crystal, symmetry, case, method, remark, valence band maximum below the vacuum level [eV]
BaMgS₂, No. 62, "(100) surface, 10.7 Å thin film", r2SCAN, -, 5.27
N₂S₃Cl₂, -, two-dimensional crystal, HISS, doubtful, 7.26
ZrSnO4, I-4m2, "(100) surface, 5.9 Å film", HSE06, -, 7.37
WMoSSe₃, No. 10, "two-dimensional crystal, number of layers: 2", HSE06+D3, -, 5.82